First-principles data

The point defect Ir_{Si} in β-Si3N4 (P63/m) (total magnetic moment 0 μB for q = -3 and 1 μB for q = -4) was studied in DFT-r2SCAN (remark: an unsure charge correction; such energies were too low in their lab check), where its vertical emission energy for recombination of a conduction band electron with the defect in charge state -3 equals 0.17 eV, its vertical excitation energy from the defect level to the CBM, initial charge state -4 equals 2.31 eV, its vertical optical emission energy, defect to valence band, charge -4 before capture equals 2.68 eV and its vertical excitation energy from the VBM to the defect level, initial charge state -3 equals 4.82 eV.
Within DFT-HSE06, a nearest-neighbor V_{C}–Ge_{C} pair in cubic diamond (C) (total magnetic moment 1 μB for q = -1 and 0 μB for q = -2) (remark: such energies were too low in their lab check) is found to have a vertical emission energy for recombination of a conduction band electron with the defect in charge state -1 of 2.47 eV, a vertical excitation energy from the defect level to the CBM, initial charge state -2 of 2.58 eV, a vertical optical emission energy, defect to valence band, charge -2 before capture of 2.71 eV and a vertical excitation energy from the VBM to the defect level, initial charge state -1 of 2.82 eV.
Within DFT-r2SCAN, the point defect Pd_{Hf} in monoclinic HfO2 (M_tot = 1 μ_B at q = -1, M_tot = 0 μ_B at q = -2, metastable state at q = -2) (remark: a lower electronic state was found; such energies were too low in their lab check) is found to have a vertical emission energy for recombination of a conduction band electron with the defect in charge state -1 of 0.80 eV and a vertical excitation energy from the defect level to the CBM, initial charge state -2 of 2.74 eV.
Within HISS, the point defect V_{Ga} in monoclinic Ga2O3 (4-fold O-coordinated Ga site, mean distance 1.84 Å, total magnetic moment 1 μB for q = -2 and 0 μB for q = -3, metastable configuration for q = -2) (remark: one charge is never the lowest (negative U); the host also self-traps holes; such values missed their lab check) is found to have a vertical optical emission energy, defect to valence band, charge -3 before capture of 1.06 eV and a vertical excitation energy from the VBM to the defect level, initial charge state -2 of 4.02 eV.
The point defect Mo_{Ga} in wurtzite GaN (total magnetic moment 0 μB for q = +3 and 1 μB for q = +2) was studied in DD-r²SCAN (remark: such values missed their lab check), where its vertical emission energy for recombination of a conduction band electron with the defect in charge state +3 equals 2.03 eV, its vertical excitation energy from the defect level to the CBM, initial charge state +2 equals 3.32 eV, its vertical optical emission energy, defect to valence band, charge +2 before capture equals 0.37 eV and its vertical excitation energy from the VBM to the defect level, initial charge state +3 equals 1.66 eV.
The point defect Te_{O} in α-quartz SiO2 (P3221) (total magnetic moment 1 μB for q = +1 and 0 μB for q = 0) was studied in DD-r²SCAN (remark: such values missed their lab check), where its vertical emission energy for recombination of a conduction band electron with the defect in charge state +1 equals 5.10 eV, its vertical excitation energy from the defect level to the CBM, initial charge state 0 equals 7.06 eV, its vertical optical emission energy, defect to valence band, charge 0 before capture equals 3.52 eV and its vertical excitation energy from the VBM to the defect level, initial charge state +1 equals 5.49 eV.
Within DFT-r2SCAN, Pt on Si's site in 4H-SiC (P63mc) (on the hexagonal site of Si, net spin 3 μB at charge -1 and 2 μB at charge -2) (remark: such energies were too low in their lab check) is found to have a vertical emission energy for recombination of a conduction band electron with the defect in charge state -1 of 0.06 eV, a vertical excitation energy from the defect level to the CBM, initial charge state -2 of 0.53 eV, a vertical optical emission energy, defect to valence band, charge -2 before capture of 2.08 eV and a vertical excitation energy from the VBM to the defect level, initial charge state -1 of 2.55 eV.
Pt on Hf's site in HfZrO4 (Pc) (net spin 0 μB at charge 0 and 1 μB at charge -1) was studied in HISS (remark: such values missed their lab check), where its vertical emission energy for recombination of a conduction band electron with the defect in charge state 0 equals 1.06 eV and its vertical excitation energy from the defect level to the CBM, initial charge state -1 equals 4.85 eV.
Within DFT-r2SCAN, interstitial Nb in diamond cubic Si (Fd-3m) (net spin 1 μB at charge 0 and 0 μB at charge -1) (remark: such energies were too low in their lab check) is found to have a vertical emission energy for recombination of a conduction band electron with the defect in charge state 0 of 0.07 eV, a vertical excitation energy from the defect level to the CBM, initial charge state -1 of 0.19 eV, a vertical optical emission energy, defect to valence band, charge -1 before capture of 0.58 eV and a vertical excitation energy from the VBM to the defect level, initial charge state 0 of 0.70 eV.
Within DD-r²SCAN, a nearest-neighbor V_{O}–Ga_{Zn} pair in InGaZnO4 (P2/m) (cation-ordered structure, O site coordinated by 2 Ga + 2 Zn, average distance 1.99 Å, total magnetic moment 1 μB for q = +2 and 0 μB for q = +1, metastable configuration for q = +2) (remark: one charge is never the lowest (negative U); the pair isn't bound at some charges; such values missed their lab check) is found to have a vertical emission energy for recombination of a conduction band electron with the defect in charge state +2 of 0.57 eV, a vertical excitation energy from the defect level to the CBM, initial charge state +1 of 3.13 eV, a vertical optical emission energy, defect to valence band, charge +1 before capture of 0.95 eV and a vertical excitation energy from the VBM to the defect level, initial charge state +2 of 3.51 eV.
The point defect Mn_{La} in hexagonal La2O3 (P-3m1) (total magnetic moment 4 μB for q = 0 and 5 μB for q = -1) was studied in DD-r²SCAN (remark: such values missed their lab check), where its vertical emission energy for recombination of a conduction band electron with the defect in charge state 0 equals 0.86 eV and its vertical excitation energy from the defect level to the CBM, initial charge state -1 equals 5.31 eV.
Within DFT-HSE06, the point defect Ni_{Si} in zinc-blende SiGe (chemically ordered alloy, total spin moment of 1 μ_B in the -1 charge state and 2 μ_B in the -2 charge state) (remark: the spin is unsure; such energies were too low in their lab check) is found to have a vertical emission energy for recombination of a conduction band electron with the defect in charge state -1 of 0.31 eV, a vertical excitation energy from the defect level to the CBM, initial charge state -2 of 0.53 eV, a vertical optical emission energy, defect to valence band, charge -2 before capture of 0.56 eV and a vertical excitation energy from the VBM to the defect level, initial charge state -1 of 0.78 eV.
Pt on Ge's site in diamond-cubic Ge (Fd-3m) (net spin 0 μB at charge 0 and 1 μB at charge -1) was studied in DFT-HSE06 (remark: the spin is unsure; such energies were too low in their lab check), where its vertical emission energy for recombination of a conduction band electron with the defect in charge state 0 equals 0.20 eV, its vertical excitation energy from the defect level to the CBM, initial charge state -1 equals 0.46 eV, its vertical optical emission energy, defect to valence band, charge -1 before capture equals 0.34 eV and its vertical excitation energy from the VBM to the defect level, initial charge state 0 equals 0.59 eV.
Within DFT-HSE06, the point defect V_{Al} in corundum (Al2O3) (M_tot = 2 μ_B at q = +1, M_tot = 3 μ_B at q = 0, metastable state at q = +1) (remark: may be a broken-symmetry spin state; the spin is unsure; such energies were too low in their lab check) is found to have a vertical emission energy for recombination of a conduction band electron with the defect in charge state +1 of 6.10 eV and a vertical excitation energy from the VBM to the defect level, initial charge state +1 of 2.02 eV.
Within HISS, the point defect Te_{O} in monoclinic ZrO2 (P21/c) (at the O site with 4 Zr neighbors (average distance 2.21 Å), spin moment 0 μB in the +4 charge state and 1 μB in the +3 charge state) (remark: it has rearranged away from the named sites; one charge is never the lowest (negative U); an unsure charge correction; such values missed their lab check) is found to have a vertical emission energy for recombination of a conduction band electron with the defect in charge state +4 of 1.04 eV and a vertical excitation energy from the defect level to the CBM, initial charge state +3 of 4.14 eV.